First-principles data

breakdown of CNH already adsorbed on ruthenium (101̄1) into NH* and adsorbed C by harmonic transition-state theory on r2SCAN+rVV10//rev-vdW-DF2 (remark: the same calculation in rev-vdW-DF2 missed its lab check on barriers) => log10 of the forward rate coefficient in s⁻¹ at 200 °C 4.4, log10 of the forward rate coefficient in s⁻¹ at 300 °C 5.9, log10 of the forward rate coefficient in s⁻¹ at 400 °C 6.9, lg(k_rev/s⁻¹) at 300 °C, site-normalised, unit coverages -5.8